DFT results

crystal & system & method & remark & result \\
\hline
reaction Ru(C2H5)Cp(CO)2* + O* → Ru(C2H4)Cp(CO)2* + OH* on Ru(10-15) & - & RPBE//rev-vdW-DF2 & - & activation barrier from the separately adsorbed reactants 2.21 eV \\
adsorbed HF on the hydroxylated ($\bar{1}$11) surface of monoclinic ZrO$_{2}$, with 4.5 bridging OH groups per nm² & molecularly adsorbed at 0.75 per nm² & r2SCAN+rVV10 & at best metastable, as a reacted form is lower in r2SCAN+rVV10 & shortest bond from adsorbate F to surface Zr 2.26 Å; shortest hydrogen bond (F-H···O, from the adsorbate's H to the acceptor) 1.28 Å; largest change in F-H bond length on adsorption 0.163 Å \\